DFT results

ordered YSe$_{0.25}$S$_{1.75}$ (P1, no. 1) by DFT-HSE06 -> mean distance from Se to its nearest neighbour 2.807 Å
copper(II) molybdate-III (010), thickness t = 4.8 Å by DFT-r2SCAN (remark: not the ground state) -> electron affinity 6.37 eV
Pb6S5Te (P-3m1), neutral Pb vacancy (site 2 of 3), 36-atom cell by MVS (remark: doubtful) -> net spin moment of the cell 0.256 μB, largest spin moment on one atom 0.008 μB
gallium tantalate (010) (Pna2$_{1}$, no. 33), thickness t = 4.6 Å by DFT-HSE06 -> electron affinity 4.11 eV
NbPtGe (P2$_{1}$/m, no. 11), neutral Nb vacancy (next to 5 Ge and 5 Pt), supercell size: 36 atoms, reference: pure elements by optB88-vdW (remark: doubtful: it includes the strain energy of another functional's geometry) -> defect formation energy 0.17 eV
Ti$_{2}$NbSb (P4/mmm, no. 123) by r2SCAN+SOC -> volume 18.1 Å³ per atom
Ir$_{2}$PdSn$_{4}$ (10$\bar{1}$1) (R$\bar{3}$m, no. 166), thickness t = 7.2 Å by DFT-PBEsol -> work function 4.40 eV
HfFeGe (100) (I4/mmm, no. 139), thickness t = 3.7 Å by PBEsol+SOC -> work function 4.40 eV
Be$_{3}$ZnTe$_{4}$ (P$\bar{4}$3m, no. 215) by DFT-r2SCAN -> shear modulus (Hill average) 37.05 GPa, Young's modulus (Hill average) 91.57 GPa, elastic constant C11 93.31 GPa, elastic constant C12 39.98 GPa, elastic constant C44 46.18 GPa, Poisson's ratio (Hill average) 0.236
Sr2MoAlO6 (Fm-3m), neutral Al vacancy, 40-atom cell by DFT (LDA) -> density of states within about 0.4 eV of the Fermi level 0.170 states/eV per atom, net spin moment of the cell 0.002 μB, largest spin moment on one atom 0.000 μB
fluorite-type magnesium fluoride by HLE16 -> hole mass (harmonic mean over directions) 2.392 m_e
Ti2FePt (P4/mmm), (110) surface, 6.0 Å film by DFT-r2SCAN -> surface energy 2.21 J/m²
Ba$_{4}$OBr$_{6}$ (P6$_{3}$mc, no. 186), Y-on-Ba substitution (10-fold site), 1 of 16 replaced by DFT-HSE06 -> calculated widest gap near the Fermi level 4.458 eV, calculated gap between filled and empty levels 0.744 eV, net spin moment of the cell 1 μB
Cd$_{6}$Se$_{5}$Te (10$\bar{1}$0) (P31m, no. 157), thickness t = 19.6 Å by N12 -> ionization potential 5.35 eV
zinc aluminum telluride (P$\bar{4}$2m, no. 111), In-on-Zn substitution, 1 of 4 replaced by WC (remark: doubtful) -> net spin moment of the cell 0.319 μB, largest spin moment on one atom 0.047 μB
SrAuAs (11$\bar{2}$0) (P6$_{3}$/mmc, no. 194), thickness t = 6.7 Å by DFT-HSE06 -> calculated band gap 0.26 eV
RbCuC$_{2}$ (110) (P4/mmm, no. 123), thickness t = 12.6 Å by TASK -> ionization potential 4.11 eV
Mg$_{2}$Sc$_{3}$GaO$_{8}$ (Cm, no. 8) by DFT-r2SCAN -> lattice constant a 17.05 Å, lattice constant b 3.336 Å, lattice constant c 5.781 Å
LaZnAs$_{2}$ (100) (P4/nmm, no. 129), thickness t = 6.1 Å by DFT-PBEsol -> work function 3.94 eV
WSn$_{3}$S$_{4}$Se$_{4}$ (R3m, no. 160), Cl-on-S substitution (next to 3 Sn), 1 of 8 replaced by DFT-HSE06 (remark: doubtful: the average over energy may be far from the value at the Fermi level itself, and can even change the other way) -> density of states within about 0.4 eV of the Fermi level 0.260 states/eV per atom
PtTl2Cl4Br2 (I4/mmm), (101) surface, film thickness 5.7 Å by DFT-r2SCAN -> electron affinity 5.03 eV
rocksalt yttrium mononitride (Fm$\bar{3}$m, no. 225), Cr-on-Y substitution, 1 of 16 replaced by DFT-r2SCAN -> substitution energy 3.72 eV
Cs$_{2}$TeCl$_{4}$Br$_{2}$ (101) (I4/mmm, no. 139), thickness t = 12.2 Å by TASK -> electron affinity 2.82 eV
Sc$_{4}$InAlN$_{6}$ (P2/m, no. 10), neutral interstitial O, 24-atom supercell by DFT-HSE06 -> calculated widest gap near the Fermi level 2.009 eV, calculated gap between filled and empty levels 2.009 eV
Co5Pd (P-3m1), (11-20) surface, 7.6 Å film by DFT-HSE06 (remark: doubtful: it includes the strain energy of another functional's geometry) -> surface energy 1.72 J/m²
Sr$_{3}$Nb$_{2}$O$_{8}$ (R$\bar{3}$m, no. 166) by DFT-r2SCAN -> hole mass (harmonic mean over directions) 2.236 m_e
La$_{2}$NiS (Cmcm, no. 63), neutral S self-interstitial, supercell size: 32 atoms, reference: pure elements by r2SCAN+SOC -> defect formation energy -3.28 eV
HfMn4P2 (P42/mnm) by DFT-r2SCAN (remark: without LO-TO splitting) -> top optical phonon 478 cm⁻¹
CrAl (P4/nmm, no. 129), neutral interstitial H, supercell size: 32 atoms, chemical potential limit: Al-rich by DFT-r2SCAN -> defect formation energy 0.11 eV
BaCuBi (110) (I4$_{1}$md, no. 109), thickness t = 6.6 Å by MACE-MPA-0 (machine-learned potential) -> surface energy 0.45 J/m²
NbMnAs (P$\bar{6}$2m, no. 189), neutral Mn vacancy, 27-atom supercell by PBEsol+DMFT (remark: not the ground state) -> largest lasting moment of a d shell in the paramagnet 2.538 μB, largest instantaneous moment of a d shell 2.963 μB
WMoCuAl9 (P312), Sn substituting for Al (site 4 of 4), 1 in 27 by mBEEF -> density of states within about 0.4 eV of the Fermi level 0.441 states/eV per atom